Computed values

| Crystal | Symmetry | Method | Result |
|---|---|---|---|
| Mg<sub>2</sub>PdIn<sub>5</sub> | Cmcm, No. 63 | r2SCAN | quadrupole coupling size (Pd) 50.7 MHz; highest NQR line (Pd) 14.1 MHz |
| BaIn<sub>6</sub>Ga<sub>2</sub> | P4/mmm, No. 123 | r2SCAN | quadrupole coupling size (Ga) 1.11 MHz; highest NQR line (Ga) 0.553 MHz |
| LaRu<sub>2</sub>SiAs | I4mm, No. 107 | r2SCAN | quadrupole coupling size (Ru) 28.5 MHz; highest NQR line (Ru) 8.27 MHz; field gradient Vzz (Si) 4.59 ×10²¹ V/m²; field gradient's asymmetry (Si) 0.00; field gradient Vzz (As) 6.38 ×10²¹ V/m²; field gradient's asymmetry (As) 0.00 |
| BaCuAg | P-6m2, No. 187 | r2SCAN | quadrupole coupling size (Cu) 24.7 MHz; highest NQR line (Cu) 12.4 MHz; field gradient Vzz (Ag) 9.53 ×10²¹ V/m²; field gradient's asymmetry (Ag) 0.00 |
| ZnNiGaO<sub>4</sub> | C2/c, No. 15 | r2SCAN+U | quadrupole coupling size (Ni) 21.0 MHz; highest NQR line (Ni) 10.5 MHz; field gradient Vzz (Ga) -3.75 ×10²¹ V/m²; field gradient's asymmetry (Ga) 0.50; quadrupole coupling size (Ga) 15.5 MHz; highest NQR line (Ga) 8.07 MHz |
| ZrPd<sub>3</sub>Zn<sub>2</sub> | P4/mmm, No. 123 | r2SCAN | quadrupole coupling size (Zn) 0.676 MHz; highest NQR line (Zn) 0.203 MHz |
| Zn<sub>2</sub>InGa<sub>4</sub> | Immm, No. 71 | r2SCAN | quadrupole coupling size (In) 63.4 MHz; highest NQR line (In) 9.87 MHz; field gradient Vzz (Ga) 4.69 ×10²¹ V/m²; field gradient's asymmetry (Ga) 0.03; quadrupole coupling size (Ga) 19.4 MHz; highest NQR line (Ga) 9.69 MHz |
| Li<sub>2</sub>MnSn<sub>3</sub>O<sub>8</sub> | R-3m, No. 166 | r2SCAN+U | quadrupole coupling size (Mn) 23.6 MHz; highest NQR line (Mn) 7.09 MHz; field gradient Vzz (Sn) 10.5 ×10²¹ V/m²; field gradient's asymmetry (Sn) 0.35 |
| TiRuP | P-62m | r2SCAN | quadrupole coupling size (Ru) 30.2 MHz; highest NQR line (Ru) 8.42 MHz |
| Zr<sub>4</sub>NiCu | Cmmm, No. 65 | r2SCAN | quadrupole coupling size (Cu) 19.4 MHz; highest NQR line (Cu) 9.73 MHz |
| TaNb<sub>2</sub>Mo | P4/mmm, No. 123 | r2SCAN | quadrupole coupling size (Nb) 4.42 MHz; highest NQR line (Nb) 0.737 MHz; field gradient Vzz (Mo) -1.79 ×10²¹ V/m²; field gradient's asymmetry (Mo) 0.00; quadrupole coupling size (Mo) 0.954 MHz; highest NQR line (Mo) 0.286 MHz |
| Gd3AlC | Pm-3m | r2SCAN | quadrupole coupling size (Al) 0.666 MHz; highest NQR line (Al) 0.200 MHz; field gradient Vzz (C) 0.02 ×10²¹ V/m² |
| (NH<sub>4</sub>)<sub>2</sub>AlB<sub>5</sub>O<sub>10</sub>·4H<sub>2</sub>O | C222<sub>1</sub>, No. 20 | r2SCAN | quadrupole coupling size (Al) 3.04 MHz; highest NQR line (Al) 0.808 MHz |
| Sc<sub>2</sub>Co<sub>3</sub>Zn | P6<sub>3</sub>/mmc, No. 194 | r2SCAN | quadrupole coupling size (Co) 9.79 MHz; highest NQR line (Co) 2.09 MHz; field gradient Vzz (Zn) -5.26 ×10²¹ V/m²; field gradient's asymmetry (Zn) 0.00; quadrupole coupling size (Zn) 15.5 MHz; highest NQR line (Zn) 4.65 MHz |
| V2NiB2 | P4/mbm | r2SCAN | quadrupole coupling size (Ni) 7.09 MHz; highest NQR line (Ni) 3.54 MHz; field gradient Vzz (B) 0.19 ×10²¹ V/m²; field gradient's asymmetry (B) 0.65; quadrupole coupling size (B) 0.190 MHz; highest NQR line (B) 0.102 MHz |
| MgZn2O3 | Imm2 | r2SCAN | quadrupole coupling size (Zn) 0.704 MHz; highest NQR line (Zn) 0.209 MHz |
| CH<sub>3</sub>OSCl | P2<sub>1</sub>/c, No. 14 | r2SCAN+rVV10 | quadrupole coupling size (Cl) 58.1 MHz; highest NQR line (Cl) 29.1 MHz |
| TaCrGaC | P-3m1 | r2SCAN | quadrupole coupling size (Cr) 3.45 MHz; highest NQR line (Cr) 1.73 MHz; field gradient Vzz (Ga) -13.9 ×10²¹ V/m²; field gradient's asymmetry (Ga) 0.00; quadrupole coupling size (Ga) 57.6 MHz; highest NQR line (Ga) 28.8 MHz |
| Ti<sub>2</sub>Co<sub>2</sub>PdAl<sub>5</sub> | P4/mbm, No. 127 | r2SCAN | quadrupole coupling size (Co) 43.7 MHz; highest NQR line (Co) 8.95 MHz; field gradient Vzz (Pd) 2.15 ×10²¹ V/m²; field gradient's asymmetry (Pd) 0.00; quadrupole coupling size (Pd) 34.4 MHz; highest NQR line (Pd) 10.3 MHz |
| VPdAsO | P4/nmm, No. 129 | r2SCAN | quadrupole coupling size (As) 77.2 MHz; highest NQR line (As) 38.6 MHz; field gradient Vzz (O) -0.42 ×10²¹ V/m²; field gradient's asymmetry (O) 0.00; quadrupole coupling size (O) 0.259 MHz; highest NQR line (O) 0.078 MHz |
| La<sub>5</sub>Ni<sub>2</sub>Ga | I4/mcm, No. 140 | r2SCAN | quadrupole coupling size (Ga) 7.30 MHz; highest NQR line (Ga) 3.65 MHz |
| CrSO<sub>4</sub> | Cmcm, No. 63 | r2SCAN+U | quadrupole coupling size (S) 1.32 MHz; highest NQR line (S) 0.678 MHz |
| C<sub>18</sub>H<sub>13</sub>BrS | P-1, No. 2 | r2SCAN+rVV10 | quadrupole coupling size (Br) 556 MHz; highest NQR line (Br) 279 MHz |
| MgV<sub>2</sub>Br<sub>6</sub> | C2/m, No. 12 | r2SCAN+U+rVV10 | quadrupole coupling size (V) 0.197 MHz; highest NQR line (V) 0.039 MHz |